crystal & space group & case & functional & remark & result \\
\hline
AlN, layered hexagonal, buckling suppressed by constraint, cation-site dopants Sr (4.17%) and Ti (4.17%) & - & zero stress, one Al$_{44}$Sr$_{2}$Ti$_{2}$N$_{48}$ special quasirandom structure (SQS) & LDA & the same calculation in HSE06 missed its lab check & calculated band-gap energy (counting any defect levels) 1.54 eV \\
AlN(10-10) with 1 ML of OH on Al and 1 ML of H on N (1 ML = one per top-layer atom of that element) & - & O atom (bonded to Mo; one of 2 alike) of intact adsorbed MoO2Cl2, adsorbate coverage of 1.08 per nm² & HSE06 ΔSCF on r²SCAN+rVV10 geometries & its lab check passed, but had no case like this; the surface is metastable, as it has a lower form & binding energy E$_{b}$ of the oxygen 1s level with respect to the vacuum level of the surface without adsorbates (calibrated to one measured line) 535.83 eV \\
the aqueous cleavage of the Al-As bond of AlCl2(H2O)-AsH2 (a cluster model of AlAs) by OH⁻ & - & 3 further explicit waters, etchant at 1 mol/L, an alternative to the lowest path found, hydrolysis & PBE0-D3(BJ)/SMD//B3LYP-D4 & this method missed its lab check; the metal has fewer neighbors than in many solids, so may react far more easily than its film; the metal may hold too few waters; ωB97M-V's barriers on metals are below measured ones & ΔG‡ at 25 °C (maximum rise in G from the reactants or any prior minimum) 56.0 kJ/mol \\
wurtzite GaN & P63mc & Ge on Ga's site next to Mg on Ga's site, charge 0, C1 symmetry, local vibrational mode: the 2nd highest of 4, in a phonon gap & r²SCAN & - & KE(defect Mg)/KE(mode) 0.41; mode kinetic energy fraction on the larger contributor of 2 nearby Ga atoms 0.08; fraction of the mode's kinetic energy on a nearby Ga atom (smaller contribution of 2 such atoms) 0.07; kinetic energy distribution (KED) fraction for one germanium atom in the vicinity of the defect 0.06; fraction of the mode's kinetic energy on one N atom 2.02 Å from the defect Mg atom 0.05; angle of the mode eigenvector to the crystallographic c axis at the defect's magnesium atom 85 deg \\
monoclinic HfO$_{2}$ & - & Ti–C complex (TiHf–CO), charge +1, spin 1/2, on the O site with 3 Hf at a mean 2.08 Å, about C1 symmetry, nucleus: Ti with 1 C at 1.96 Å and 6 O at 1.99 to 2.23 Å, part of the defect, 1.96 Å from the atom with the most spin & PBEsol on HSE06 geometries & transition-metal guests' couplings missed their lab check; this charge is never the stable one; much of the isotropic part may be the PAW potential's error; the orbital term is left out, and may be large & ⁴⁷Ti Fermi contact term a$_{iso}$ 4.30 MHz \\
thermal ALD of Mo on Mo(110) from Mo(CH2CHCH2)4, then H2O & - & doses: 10 Pa for 2 s then 100 Pa for 10 s, with 5 s purges & a mean-field microkinetic model on optB88-vdW//rev-vdW-DF2 (worse than guessing on published processes) & this model missed its lab check; the precursor already loosens a ligand as it lands; the model has no sink for the precursor's carbon, so any that stays limits growth; saturation is unsure, as dense layers rebuild the surface; no growth of Mo, with solid C favoured; that may be false, as this functional puts deposition too far uphill & net Mo loading per cycle at T = 300 °C 0.017 atoms/nm² \\
a bilayer of BiTeBr (Te-Bi-Br from the bottom) on BiTeBr (Br-Bi-Te from the bottom) sliding from AcB CaB to AcB AbC stacking & - & sites lettered from the bottom, anions in capitals & r²SCAN+rVV10 & not checked against measurements & energy barrier per unit area for interlayer sliding 1.411 meV/Å^2; peak interlayer shear stress τ$_{max}$ 292 MPa; 2D elastic coefficient C11 for an individual layer 32.3 N/m; 2D elastic coefficient C12 for an individual layer 8.6 N/m \\
a-Si$_{2}$N$_{2}$O & - & reaction Si-O + H2S → Si-SH + H-O of one molecule with one Si-O bond, for one representative 1.64 Å Si–O bond, attacked Si coordinated by 1 O and 3 N, leaving O by 2 Si, Si–O–Si angle 133° & r²SCAN on r²SCAN+rVV10 geometries & barely checked against measurements; a learned potential made the glass; other bonds change too; probably about 0.2 eV too low, to judge by coupled cluster on molecules; includes the molecule's move from another atom, where it may react more easily; the attacked bond doesn't fully break & transition-state energy above the molecule's lowest state beside the bond 2.14 eV \\
bare tetragonal W$_{2}$N(001), of the β-Mo$_{2}$N type & - & ordered monolayer of the thiol C18H38S (R-SH → RS* + ½ H2, R = octadecyl) & optB88-vdW on rev-vdW-DF2 geometries & not checked against measurements; the uncoated surface has a lower, rebuilt form; a small difference, which magnifies errors & differential reaction energy per molecule from 3.64 to 5.46 molecules/nm² (negative = favorable) -4.1 eV \\
surface reaction hfac(ads) + CH$_{3}$OH(ads) → Hhfac(ads) + CH$_{3}$O(ads) on Ir(211) & - & Hhfac: hexafluoroacetylacetone (enol), hfac: hexafluoroacetylacetonate & rev-vdW-DF2 & this method missed its lab check & activation energy E$_{a}$ (reference: reactants adsorbed separately) 0.18 eV \\
the reaction TaH(Cp)* → TaH* + (Cp)* on N-terminated ε-TaN(10-11) & - & - & optB88-vdW//rev-vdW-DF2 & this method puts whole depositions too far uphill & ΔE$_{rxn}$ (species adsorbed separately) 1.13 eV \\
4H-SiC & - & substitutional Ir on the C site (IrC), 4H polytype, C k site, charge state -1, Ir relaxed off-site, free-carrier scattering neglected, directionally averaged & HSE06 (partly with r²SCAN force constants) + T-matrix and Boltzmann transport & the same calculation in r2SCAN missed its lab check on dopants that give free carriers; the defect's scattering is probably a little low; from a small supercell, whose images affect the defect strongly & κ$_{L}$ at 300 K with 1 × 10¹⁷ defects/cm³ 462 W/mK; lattice thermal conductivity κ$_{L}$ (300 K, 1e18 defects/cm³) 415 W/mK; phonon thermal conductivity at 300 K and a defect density of 1 × 10¹⁹ cm⁻³ 288 W/mK; lattice thermal conductivity κ$_{L}$ (300 K, 1e20 defects/cm³) 115 W/mK \\